Computed values

CaGaO(BO3) (Ccc2), temperature: 300, grain: 20; Boltzmann equation in r2SCAN; mean lattice thermal conductivity at 300 K by the Boltzmann equation in r2SCAN 3.44 W/(m K); lattice thermal conductivity in its worst direction at 300 K by the Boltzmann equation in r2SCAN 2.95 W/(m K); ratio of the best direction's lattice thermal conductivity to the worst's at 300 K by the Boltzmann equation in r2SCAN 1.38; mean width of the phonons, as a share of their frequency, at 300 K by the Boltzmann equation in r2SCAN 2.52 %; share of the lattice thermal conductivity that is tunnelling between modes at 300 K by the Boltzmann equation in r2SCAN 13.80 %; mean lattice thermal conductivity in grains of 20 nm at 300 K by the Boltzmann equation in r2SCAN 1.65 W/(m K)
Zn3BeTe4 (I-42m), temperature: 300; Boltzmann equation in r2SCAN+rVV10; mean lattice thermal conductivity at 300 K by the Boltzmann equation in r2SCAN 15.83 W/(m K); lattice thermal conductivity in its worst direction at 300 K by the Boltzmann equation in r2SCAN 15.19 W/(m K); ratio of the best direction's lattice thermal conductivity to the worst's at 300 K by the Boltzmann equation in r2SCAN 1.06; mean width of the phonons, as a share of their frequency, at 300 K by the Boltzmann equation in r2SCAN 0.68 %; share of the lattice thermal conductivity that is tunnelling between modes at 300 K by the Boltzmann equation in r2SCAN 0.56 %
BiIrS (P213), temperature: 300, grain: 20; Boltzmann equation in r2SCAN+rVV10; mean lattice thermal conductivity at 300 K by the Boltzmann equation in r2SCAN 18.75 W/(m K); lattice thermal conductivity in its worst direction at 300 K by the Boltzmann equation in r2SCAN 18.75 W/(m K); ratio of the best direction's lattice thermal conductivity to the worst's at 300 K by the Boltzmann equation in r2SCAN 1.00; mean width of the phonons, as a share of their frequency, at 300 K by the Boltzmann equation in r2SCAN 0.24 %; share of the lattice thermal conductivity that is tunnelling between modes at 300 K by the Boltzmann equation in r2SCAN 0.26 %; mean lattice thermal conductivity in grains of 20 nm at 300 K by the Boltzmann equation in r2SCAN 2.98 W/(m K)